First-principles data

elementary step Ru(CH2CHCHCH2)(CO)3* + * → Ru(CH2CHCHCH2)(CO)2* + CO* on Ru(0001) by harmonic transition-state theory on r²SCAN+rVV10//rev-vdW-DF2 (remark: the same calculation in rev-vdW-DF2 missed its lab check on barriers) → log10 of the forward rate coefficient in s⁻¹ at 200 °C 6.1, log10 of the forward rate coefficient in s⁻¹ at 300 °C 7.5, log10 of the forward rate coefficient in s⁻¹ at 400 °C 8.5, log10(k_rev/s⁻¹) at 300 °C, per site at unit coverages 8.2, log10 of the reactive sticking coefficient at 300 °C 0.0
CH3CHC(O)CHCHCCH(a) → CH2CHC(O)CHCHCCH(a) + H(a) on the Mo(110) facet by harmonic transition-state theory on r²SCAN+rVV10//rev-vdW-DF2 (remark: the same calculation in rev-vdW-DF2 missed its lab check on barriers) → log10 of the forward rate coefficient in s⁻¹ at 200 °C 9.1, log10 of the forward rate coefficient in s⁻¹ at 300 °C 9.7, log10 of the forward rate coefficient in s⁻¹ at 400 °C 10.1, log10(k_rev/s⁻¹) at 300 °C, per site at unit coverages 3.0
the reaction CH3CH2OH* → CH3CHOH* + H* on Ir(111) by harmonic transition-state theory on rev-vdW-DF2 (remark: this method missed its lab check on barriers) → log10 of the forward rate coefficient in s⁻¹ at 200 °C 7.6, log10 of the forward rate coefficient in s⁻¹ at 300 °C 8.6, log10 of the forward rate coefficient in s⁻¹ at 400 °C 9.4, log10(k_rev/s⁻¹) at 300 °C, per site at unit coverages 6.4, log10 of the reactive sticking coefficient at 300 °C -1.5
the reaction Al(hfac)* → Al* + hfac* on Rh(111), hfac: hexafluoroacetylacetonate by harmonic transition-state theory on rev-vdW-DF2 (remark: this method missed its lab check on barriers) → log10 of the forward rate coefficient in s⁻¹ at 200 °C -2.2, log10 of the forward rate coefficient in s⁻¹ at 300 °C 0.5, log10 of the forward rate coefficient in s⁻¹ at 400 °C 2.4, log10(k_rev/s⁻¹) at 300 °C, per site at unit coverages 10.7
the reaction AlHCl2* → AlCl2* + H* on Al/Ni-terminated NiAl(110) by harmonic transition-state theory on rev-vdW-DF2 (remark: this method missed its lab check on barriers) → log10 of the forward rate coefficient in s⁻¹ at 200 °C 12.9, log10 of the forward rate coefficient in s⁻¹ at 300 °C 13.0, log10 of the forward rate coefficient in s⁻¹ at 400 °C 13.1, log10(k_rev/s⁻¹) at 300 °C, per site at unit coverages 11.6, log10 of the reactive sticking coefficient at 300 °C 0.0
hydrogen transfer from adsorbed NH2NH to the N-terminated ε-TaN(10-11) surface to form adsorbed NHNH by harmonic transition-state theory on optB88-vdW//rev-vdW-DF2 (remark: the same calculation in rev-vdW-DF2 missed its lab check on barriers) → log10 of the forward rate coefficient in s⁻¹ at 200 °C 8.5, log10 of the forward rate coefficient in s⁻¹ at 300 °C 9.3, log10 of the forward rate coefficient in s⁻¹ at 400 °C 9.8, log10(k_rev/s⁻¹) at 300 °C, per site at unit coverages -5.9
the reaction Al(CH3CH(CH2)CH3)3* + CuCl* → Al(CH3CH(CH2)CH3)3Cl* + Cu* on Al-terminated θ-CuAl2(001) by harmonic transition-state theory on RPBE//rev-vdW-DF2 (remark: only an estimate, as no saddle converged; further bonds break past the saddle) → lg(kf/s⁻¹) at 200 °C, site-normalised, unit coverages -4.3, lg(kf/s⁻¹) at 300 °C, site-normalised, unit coverages -1.6, lg(kf/s⁻¹) at 400 °C, site-normalised, unit coverages 0.3
CH2CCH* → CHCCH* + H* on the Si-terminated (10-11) surface of hexagonal MoSi2 by harmonic transition-state theory on rev-vdW-DF2 (remark: this method missed its lab check on barriers) → log10 of the forward rate coefficient in s⁻¹ at 200 °C 6.7, log10 of the forward rate coefficient in s⁻¹ at 300 °C 7.8, log10 of the forward rate coefficient in s⁻¹ at 400 °C 8.6, log10(k_rev/s⁻¹) at 300 °C, per site at unit coverages 6.5